Simulation summary

* amorphous oxide of In and Ga in the atomic ratio 1:1, O atom (bonded to 3 In and 1 Ga; 3.26 Å from the defect) at an O vacancy holding one H (charge -1; as H on metal; the missing O was bonded to 1 In and 2 Ga; nearest metals Ga at 1.9 Å, Ga at 2.1 Å, In at 2.2 Å, In at 3.5 Å and Ga at 3.7 Å): r2SCAN meta-GGA (remark: not checked against measurements; a learned potential made the glass; metals trap two of the electrons, and in HSE06 such forms are almost never as stable as charge +1; without the cell's charged background, about 0.2 eV higher per unit of positive charge; with the core hole its sign may differ) initial-state O 1s core-level binding energy shift relative to the O average in the defect-free film 0.19 eV, defect-induced initial-state shift in the O 1s binding energy of the same atom 0.00 eV
* amorphous In-Ga-Zn-O (In:Ga:Zn = 5:1:6), Zn atom (bonded to 4 O; to 5 O without the defect; 3.85 Å from the defect) at an O vacancy holding two H (charge +2; as one H on metal and a hydroxyl; the missing O was bonded to 1 In, 1 Ga and 1 Zn; nearest metals Zn at 1.7 Å, Ga at 2.0 Å, In at 2.8 Å, Zn at 3.3 Å and Zn at 3.3 Å): HSE06 on r2SCAN geometries (remark: such values missed their lab check; a learned potential made the glass; the sign means little, as η is near 1) ⁶⁷Zn C_Q -15.0 MHz
* amorphous InGaZnO4, O atom (bonded to 1 In, 2 Ga and 1 Zn; 2.80 Å from the defect) at an O vacancy holding one H (charge +1; as H on metal; the missing O was bonded to 2 Ga and 1 Zn; nearest metals Ga at 1.8 Å, Zn at 2.0 Å, Ga at 2.8 Å, In at 2.9 Å and In at 3.4 Å): HSE06 on r2SCAN geometries (remark: such values missed their lab check; a learned potential made the glass; includes a lasting rearrangement of the glass) ¹⁷O quadrupole coupling C_Q (eQV_zz/h) 2.82 MHz
* ferroelectric o-phase (Pca21) Hf0.5Zr0.5O2 (001) layer between two grounded Mo-terminated MoN (0001) contacts, 8 cation planes thick, ordered alloy, NiAs-type MoN strained to fit the film, abrupt single-domain model, polarization counted from cubic fluorite: RPBE on r2SCAN+rVV10 geometries (remark: not checked against measurements; the electrode is strained by up to 8.1%) internal electric field along the film normal (positive along the polarization) 4.1 MV/cm
* single F-for-O substitution in an amorphous oxide with cation composition In:Ga:Zn = 2:2:1, at an O site originally bonded to Ga at 1.86 Å, In at 2.09 Å, In at 2.23 Å, Fermi level at the conduction band minimum, against ½F2 and ½O2: HISS (remark: a learned potential made the glass; not checked against measurements; one site in one model) formation energy in charge state +1 -0.73 eV, formation energy in charge state -1 0.18 eV
* reactant complex of the gas-phase ligand exchange SiH3N(CH3)2 + AlH(CH3)2 → SiH4 + Al(N(CH3)2)(CH3)2, singlet: PBE0-D3(BJ)//ωB97X-D3(BJ) (remark: not checked against measurements) enthalpy relative to the separated reactants at 298 K -99.4 kJ mol⁻¹
* wurtzite GaN (P6_3mc), H_i center, in its lowest form at each charge: HSE06 hybrid DFT (remark: not checked against measurements) Ω_rel for q = -1 with EF at the valence-band maximum 3.9 Å^3, defect relaxation volume in charge state -1 at EF = E_CBM -2.2 Å^3, dE_f/dε_∥ ((001) biaxial strain, tension positive, charge state -1, EF = E_VBM) -15 meV/%, strain sensitivity of the charged-state formation energy at the VBM, q = -1, uniaxial tensile stress along [100], signed per unit tensile strain -5 meV/%
* monoclinic HfO2 (P2_1/c), Lu_Hf center, net spin 1 μB at charge 0 and 0 μB at charge -1: HISS (remark: the same atoms are lower as another defect; the host also self-traps holes; from an extrapolated curve; such barriers missed their lab check, and real ones can be far lower) classical hole trapping barrier from configuration-coordinate potential energy curves, defect charge -1 before capture 0.02 eV, non-radiative hole-capture barrier by Marcus theory, starting from charge state -1 0.02 eV